Simulation summary

In4Al2Sb3As3 (P-4m2), +1.2% biaxial strain parallel to (001) by M08-HX → photon energy at which the absorption coefficient reaches 10 μm⁻¹ 3.358 eV, optical reflectivity at a wavelength of 589 nm 23.77 %, n at 589 nm 2.903, n at 193 nm 3.511, optical constant k at λ = 193 nm 3.056
Sr2SH2 (P-3m1) by DFT-HSE06 → photon energy at which the absorption coefficient reaches 10 μm⁻¹ 4.290 eV, optical reflectivity at a wavelength of 589 nm 10.93 %, n at 589 nm 1.988, optical constant k at λ = 589 nm 0.000, n at 193 nm 2.412, optical constant k at λ = 193 nm 0.905
chalcopyrite CdGeP2 (I-42d), +0.8% biaxial strain in the (110) plane by DFT (LDA) → photon energy at which the absorption coefficient reaches 10 μm⁻¹ 1.668 eV, optical reflectivity at a wavelength of 589 nm 43.88 %, n at 589 nm 4.205, optical constant k at λ = 589 nm 1.696, n at 193 nm 1.305, optical constant k at λ = 193 nm 2.491; vs experimental value: unstrained CdGeP2 (chalcopyrite, I-42d): refractive index 3.15 (at 10600 nm)
Li2LaYS4 (I-4m2) by r²SCAN-L → photon energy at which the absorption coefficient reaches 10 μm⁻¹ 3.081 eV, optical reflectivity at a wavelength of 589 nm 20.34 %, n at 589 nm 2.643, optical constant k at λ = 589 nm 0.000, n at 193 nm 2.462, optical constant k at λ = 193 nm 1.510
LiSeAsS (Cm), +1% biaxial strain in the (100) plane by GAM → photon energy at which the absorption coefficient reaches 10 μm⁻¹ 0.938 eV, optical reflectivity at a wavelength of 589 nm 25.83 %, n at 589 nm 2.723, optical constant k at λ = 589 nm 0.908, n at 193 nm 2.317, optical constant k at λ = 193 nm 1.405
GeCl3 (R-3), at p = 2 GPa by r²SCAN+D3(BJ) → photon energy at which the absorption coefficient reaches 10 μm⁻¹ 4.074 eV, optical reflectivity at a wavelength of 589 nm 10.52 %, n at 589 nm 1.960, optical constant k at λ = 589 nm 0.000, n at 193 nm 2.060, optical constant k at λ = 193 nm 0.836
GaBr2 (C2/m), at p = 1.5 GPa by SOGGA11 → photon energy at which the absorption coefficient reaches 10 μm⁻¹ 3.387 eV, optical reflectivity at a wavelength of 589 nm 14.12 %, n at 589 nm 2.204, optical constant k at λ = 589 nm 0.000, n at 193 nm 2.089, optical constant k at λ = 193 nm 1.072
chalcopyrite MgSiP2 (I-42d), uniaxially strained by -0.5% along [100] by DFT-r2SCAN → photon energy at which the absorption coefficient reaches 10 μm⁻¹ 3.100 eV, optical reflectivity at a wavelength of 589 nm 27.19 %, n at 589 nm 3.179, optical constant k at λ = 589 nm 0.002, n at 193 nm 1.833, optical constant k at λ = 193 nm 2.473